DFT results

[r²SCAN+rVV10] Sc5GeTe5 (C2/m): energy width ΔE of the hyperbolic window = 0.00 eV, ⟨ε_2^inter⟩ (800–2500 nm) = 5.1
[DFT-r2SCAN] Cu1 La1 Ni4 (P-6m2, no. 187): energy width ΔE of the hyperbolic window = 0.00 eV, ⟨ε_2^inter⟩ (800–2500 nm) = 44
[DFT-r2SCAN] Ag1 B1 Ti1 (R3m, no. 160): energy width ΔE of the hyperbolic window = 0.00 eV, ⟨ε_2^inter⟩ (800–2500 nm) = 54
[DFT-r2SCAN] Ca2 Si3 (Cmcm, no. 63): energy width ΔE of the hyperbolic window = 0.00 eV, ⟨ε_2^inter⟩ (800–2500 nm) = 28
[DFT-r2SCAN] Al5 Ga3 (Cmmm, no. 65): energy width ΔE of the hyperbolic window = 0.00 eV, ⟨ε_2^inter⟩ (800–2500 nm) = 53
[DFT-r2SCAN] Al4 Au3 Rh1 Y2 (P-4m2, no. 115): energy width ΔE of the hyperbolic window = 0.00 eV, ⟨ε_2^inter⟩ (800–2500 nm) = 34
[DFT-r2SCAN] La2RuIrGe4 (Amm2): energy width ΔE of the hyperbolic window = 0.00 eV, ⟨ε_2^inter⟩ (800–2500 nm) = 27
[DFT-r2SCAN] Cu3 Rh1 Sn4 Sr2 (P-4m2, no. 115): energy width ΔE of the hyperbolic window = 0.00 eV, ⟨ε_2^inter⟩ (800–2500 nm) = 36
[DFT-r2SCAN] Mg3Ni4Ga2 (C2/m): energy width ΔE of the hyperbolic window = 0.00 eV, ⟨ε_2^inter⟩ (800–2500 nm) = 31
[DFT-r2SCAN] Cu8 Mg3 Zr1 (P3m1, no. 156): energy width ΔE of the hyperbolic window = 0.00 eV, ⟨ε_2^inter⟩ (800–2500 nm) = 65
[r²SCAN+rVV10] Sb1 Te3 (Pmmm, no. 47): energy width ΔE of the hyperbolic window = 0.01 eV, ⟨ε_2^inter⟩ (800–2500 nm) = 50
[DFT-r2SCAN] Au1 Hf1 In1 Mg1 (P4mm, no. 99): energy width ΔE of the hyperbolic window = 0.00 eV, ⟨ε_2^inter⟩ (800–2500 nm) = 34
[DFT-r2SCAN] Ca2 Ni3 Pt1 Sb4 (P-4m2, no. 115): energy width ΔE of the hyperbolic window = 0.00 eV, ⟨ε_2^inter⟩ (800–2500 nm) = 32
[DFT-r2SCAN] Al3 Si1 Sr2 (R-3m, no. 166): energy width ΔE of the hyperbolic window = 0.00 eV, ⟨ε_2^inter⟩ (800–2500 nm) = 38
[DFT-r2SCAN] Al1 Ba1 In2 Zn1 (I-4m2, no. 119): energy width ΔE of the hyperbolic window = 0.00 eV, ⟨ε_2^inter⟩ (800–2500 nm) = 21
[DFT-r2SCAN] Cu2 Pd3 Y2 (C2/m, no. 12): energy width ΔE of the hyperbolic window = 0.00 eV, ⟨ε_2^inter⟩ (800–2500 nm) = 45
[DFT-r2SCAN] Ir2 Pt1 Sc3 (P4/mmm, no. 123): energy width ΔE of the hyperbolic window = 0.00 eV, ⟨ε_2^inter⟩ (800–2500 nm) = 43
[DFT-r2SCAN] Al3 Cu1 Ni4 (P4/mmm, no. 123): energy width ΔE of the hyperbolic window = 0.00 eV, ⟨ε_2^inter⟩ (800–2500 nm) = 25
[DFT-r2SCAN] Pd6 Ti1 Zn5 (P2/m, no. 10): energy width ΔE of the hyperbolic window = 0.00 eV, ⟨ε_2^inter⟩ (800–2500 nm) = 38
[DFT-r2SCAN] In5Se (C2/m): energy width ΔE of the hyperbolic window = 0.00 eV, ⟨ε_2^inter⟩ (800–2500 nm) = 54
[r²SCAN+rVV10] Y6AsTe3S2 (C2/m): energy width ΔE of the hyperbolic window = 0.75 eV, ⟨ε_2^inter⟩ (800–2500 nm) = 20
[DFT-r2SCAN] Rh1 Sc1 Zr1 (Cmcm, no. 63): energy width ΔE of the hyperbolic window = 0.00 eV, ⟨ε_2^inter⟩ (800–2500 nm) = 44
[DFT-r2SCAN] Y2Zn12Ga5 (R-3m): energy width ΔE of the hyperbolic window = 0.00 eV, ⟨ε_2^inter⟩ (800–2500 nm) = 71
[DFT-r2SCAN] Ga1 In2 Mg8 (Immm, no. 71): energy width ΔE of the hyperbolic window = 0.00 eV, ⟨ε_2^inter⟩ (800–2500 nm) = 49